DFT results

crystal & space group & system & theory & remark & ΔE$_{sub}$ [eV] \\
\hline
Ru$_2$CoAl$_3$ & Fmmm & zinc-on-aluminum substitution (ZnAl) (next to 2 Co and 6 Ru), 1 in 12 & PET-MAD-S 1.6 (machine-learned potential) & - & 1.67 \\
Ti2TaCo8Al & Pmm2 & V substituting for Ti (next to 2 Al, 12 Co and 2 Ti), 1 in 4 & DFT-r2SCAN & doubtful & 0.97 \\
ZnVO3 & Cmcm & Cl substituting for O (4-fold site), 1 in 18 & DFT-PBEsol & - & 3.91 \\
LiMoS$_2$ & P-1 & chlorine-on-sulfur substitution (ClS) (site 3 of 4), 1 in 24 & BEEF-vdW & doubtful: it includes the strain energy of another functional's geometry & 0.95 \\
Cd3Se2Te & P31m & Al substituting for Cd (next to 4 Se), 1 in 18 & MACE-MPA-0+D3(BJ) (machine-learned potential) & - & 0.06 \\
Pt$_3$In$_2$ & P6$_3$/mmc & bismuth-on-platinum substitution (BiPt), 1 in 24 & DFT-r2SCAN & - & 2.08 \\
K2PdF4 & P4/mmm & Cl substituting for F, 1 in 16 & SevenNet-l3i5 (machine-learned potential) & - & 1.57 \\
HfNi$_2$Si$_2$ & I4/mmm & bismuth-on-hafnium substitution (BiHf), 1 in 5 & r2SCAN+SOC & doubtful: it includes the strain energy of another functional's geometry & 5.03 \\
SbTe & P-3m1 & iodine-on-tellurium substitution (ITe) (site 2 of 3), 1 in 24 & PET-OMat-S+D3(BJ) (machine-learned potential) & - & -0.20 \\
SrRu2O6 & P-31m & Os substituting for Ru, 1 in 6 & DFT-HSE06 & doubtful: it includes the strain energy of another functional's geometry & -2.74 \\
V$_5$Mn$_6$Ga & C2/m & chromium-on-vanadium substitution (Cr$_\text{V}$) (site 2 of 3), 1 in 10 & MACE-MPA-0 (machine-learned potential) & - & 0.71 \\
Mg$_4$IrNiIn$_2$ & P-6m2 & cadmium-on-magnesium substitution (CdMg) (next to 3 In, 3 Ir, 4 Mg and 1 Ni), 1 in 16 & DFT-PBEsol & - & 0.21 \\
β-PbO2 & P42/mnm & C substituting for O, 1 in 16 & mBEEF & doubtful: it includes the strain energy of another functional's geometry & 6.72 \\
orthorhombic K3HWOS4 & Pmn2_1, No. 31 & I_S (site 2 of 3), 1/16 substitution & MS-B86bl & doubtful: it includes the strain energy of another functional's geometry & 0.71 \\
ZrS$_3$ & P2$_1$/m & aluminum-on-sulfur substitution (AlS) (site 2 of 3), 1 in 36 & HSE06+D3(BJ) & doubtful: it includes the strain energy of another functional's geometry & 1.54 \\
TaWSi & Pnma & molybdenum-on-tantalum substitution (MoTa), 1 in 8 & MS0 & doubtful: it includes the strain energy of another functional's geometry & 0.67 \\
ScCuSnS3 & P21/m & Zn substituting for Cu, 1 in 6 & WC & doubtful: it includes the strain energy of another functional's geometry & 0.41 \\
Hf$_2$Cu$_2$Ga & P4/mbm & germanium-on-gallium substitution (GeGa), 1 in 6 & DFT-HSE06 & doubtful: it includes the strain energy of another functional's geometry & -0.21 \\
LaRu$_2$AlO$_6$ & Pmn2$_1$ & barium-on-lanthanum substitution (BaLa), 1 in 4 & DFT-HSE06 & - & 3.27 \\
NbVNi & Amm2 & tantalum-on-vanadium substitution (Ta$_\text{V}$) (site 1 of 3), 1 in 12 & DFT-PBEsol & - & 0.66 \\
Ag2Cr2O7 & P-1 & W substituting for Cr (site 1 of 2), 1 in 8 & BLYP & doubtful: it includes the strain energy of another functional's geometry & -1.24 \\
MoP$_2$ & Cmc2$_1$ & cadmium-on-molybdenum substitution (CdMo), 1 in 12 & DFT-HSE06 & doubtful: it includes the strain energy of another functional's geometry & 4.81 \\
NiCu$_2$Zn$_3$ & P-3m1 & platinum-on-copper substitution (PtCu) (site 3 of 3), 1 in 12 & DFT-r2SCAN & doubtful & -0.90 \\
ordered CdS$_{0.125}$Se$_{0.875}$ & P3m1 & zinc-on-cadmium substitution (ZnCd) (site 7 of 8), 1 in 24 & DFT-PBEsol & - & -0.19 \\
FrKCl$_2$ & R-3m & barium-on-potassium substitution (BaK), 1 in 7 & DFT-HSE06 & doubtful: it includes the strain energy of another functional's geometry & 0.53 \\
Cu$_3$Mo$_2$O$_9$ & P-1 & hydrogen-on-oxygen substitution (HO) (site 3 of 9), 1 in 18 & DFT-HSE06 & doubtful: it includes the strain energy of another functional's geometry & 3.92 \\
ZnIn3AsTe4 & P1 & Sb substituting for Zn, 1 in 4 & DFT-HSE06 & doubtful: it includes the strain energy of another functional's geometry & 2.77 \\
In$_3$BN$_4$ & P-43m & beryllium-on-boron substitution (BeB), 1 in 8 & DFT-HSE06 & doubtful: it includes the strain energy of another functional's geometry & 0.64 \\
Ag5Cu3 & P4/mmm & Au substituting for Ag (site 2 of 3), 1 in 20 & DFT-HSE06 & doubtful: it includes the strain energy of another functional's geometry & -0.31 \\
AlB2-type MnB$_2$ & - & cadmium-on-manganese substitution (CdMn), 1 in 8 & MS1 & doubtful: it includes the strain energy of another functional's geometry & 4.88 \\
Ag$_4$Al$_3$ & I4mm & lead-on-aluminum substitution (PbAl) (site 1 of 3), 1 in 15 & PET-MAD-S 1.6 (machine-learned potential) & - & 0.99 \\
ordered CdS$_{0.75}$Se$_{0.25}$ & Pmn2$_1$ & gallium-on-cadmium substitution (GaCd) (site 1 of 3), 1 in 16 & N12 & doubtful: it includes the strain energy of another functional's geometry & 0.70 \\